First-principles data

At the r²SCAN on r²SCAN+rVV10 geometries level, an S atom (bonded to H and C, and to Al of the surface) of intact adsorbed MeSH on non-crystalline Al₂O₃ carrying 7.2 OH per nm² of surface (adsorbed at an areal density of 0.90/nm²) (remark: one small patch, and a learned potential made the glass; the surface is metastable, as it has a lower form) shows a S Bader charge (ground state) of -0.09 e, an atoms-in-molecules (AIM) charge on S with the core vacancy present and its charge counted of -0.07 e and a core-hole-induced increase in the adsorbate's Bader electron count (overestimates CT) of 0.13.
At the r²SCAN on r²SCAN+rVV10 geometries level, an S atom (in C2H5S; bonded to C, and to 2 Hf of the surface) of the adsorbed product of the step OH* + EtSH → SEt* + H2O on hydroxylated monoclinic HfO₂(1̄11) surface (2.3 terminal OH/nm², 2.3 bridging OH/nm²) (adsorbed at an areal density of 0.76/nm²) (remark: the product may have lower forms) shows a S Bader charge (ground state) of -0.62 e, an atoms-in-molecules (AIM) charge on S with the core vacancy present and its charge counted of -0.35 e and a core-hole-induced increase in the adsorbate's Bader electron count (overestimates CT) of 0.34.
According to DFT-r2SCAN, a vacancy–O defect pair (Vac(Mo)–O(S)) in 2H-molybdenum disulphide (P6₃/mmc) (2H polytype, experimental lattice constants, charge state -2) has a Bader charge of one S atom 2.1 Å from the defect center of -0.25 e, a Bader charge of one Mo atom 2.3 Å from the defect center of 1.57 e, a Bader charge of one Mo atom 2.4 Å from the defect center of 1.45 e, a Bader charge of one S atom 2.4 Å from the defect center of -0.61 e, a Bader charge of one S atom 2.6 Å from the defect center of -0.26 e and a Bader charge of one S atom 2.9 Å from the defect center of -0.61 e.